gas-phase dissociation GaMe2(CH2tBu) → GaMe(CH2tBu) + CH3 by B2GP-PLYP-D3(BJ)//ωB97X-D3(BJ) (remark: not checked against measurements) => bond dissociation energy at 0 K 3.15 eV
gas-phase dissociation Rh(MeCp)(CO)2 → Rh(CO)2 + MeCp by B2GP-PLYP-D3(BJ)//ωB97X-D3(BJ) (remark: not checked against measurements) => bond dissociation energy at 0 K 4.09 eV
gas-phase dissociation MgCl(OiPr) → MgCl + OiPr by B2GP-PLYP-D3(BJ)//ωB97X-D3(BJ) (remark: not checked against measurements) => bond dissociation energy at 0 K 4.11 eV
cleavage of the CF3CF–F bond in gas-phase C2F5, parent molecule: pentafluoroethyl radical by B2GP-PLYP-D3(BJ)//ωB97X-D3(BJ) (remark: not checked against measurements) => bond dissociation energy at 0 K 4.82 eV
gas-phase dissociation HfCl(OMe) → Hf(OMe) + Cl by B2GP-PLYP-D3(BJ)//ωB97X-D3(BJ) (remark: not checked against measurements; the spin-orbit correction may lower a closed shell slightly too much) => bond dissociation energy at 0 K 5.29 eV
gas-phase dissociation GeH2(OMe2) → GeH(OMe2) + H by PBE0-D3(BJ)//ωB97X-D3(BJ) (remark: not checked against measurements) => bond dissociation energy at 0 K 2.88 eV
gas-phase fragmentation of Si2F6 into two identical SiF3 units, parent molecule: hexafluorodisilane by r²SCAN-D4//ωB97X-D3(BJ) (remark: not checked against measurements) => bond dissociation energy at 0 K 3.40 eV
gas-phase dissociation GaCp → Ga + Cp by ωB97M-V//ωB97X-D3(BJ) (remark: not checked against measurements) => bond dissociation energy at 0 K 3.60 eV
the gas-phase dissociation AsCl2(NCO) → AsCl(NCO) + Cl by B2GP-PLYP-D3(BJ)//ωB97X-D3(BJ) (remark: not checked against measurements) => bond dissociation energy at 0 K 3.13 eV
gas-phase dissociation Zn(allyl)Me → Zn(allyl) + CH3 by CCSD(T)//ωB97X-D3(BJ) (remark: not checked against measurements) => bond dissociation energy at 0 K 3.12 eV
the gas-phase dissociation NHEt → CH2=NH + CH3, parent molecule: ethylaminyl radical by CCSD(T)//ωB97X-D3(BJ) (remark: not checked against measurements) => bond dissociation energy at 0 K 0.82 eV
cleavage of the GeHI–H bond in gas-phase GeH2I by PBE0-D3(BJ)//ωB97X-D3(BJ) (remark: not checked against measurements) => bond dissociation energy at 0 K 1.94 eV
cleavage of the WS–S bond in gas-phase WS2 by r²SCAN-D4//ωB97X-D3(BJ) (remark: not checked against measurements; a ground state's spin is unsure) => bond dissociation energy at 0 K 5.76 eV
gas-phase dissociation iPr-amd → (CH3)2CHNCNCH(CH3)2 + CH3, parent molecule: the neutral radical of the N,N'-diisopropylacetamidinato ligand by ωB97M-V//ωB97X-D3(BJ) (remark: not checked against measurements) => bond dissociation energy at 0 K 1.09 eV
gas-phase dissociation SrMe → Sr + CH3 by ωB97M-V//ωB97X-D3(BJ) (remark: not checked against measurements) => bond dissociation energy at 0 K 1.34 eV
gas-phase dissociation AlCpCl → AlCp + Cl by r²SCAN-D4//ωB97X-D3(BJ) (remark: not checked against measurements) => bond dissociation energy at 0 K 3.07 eV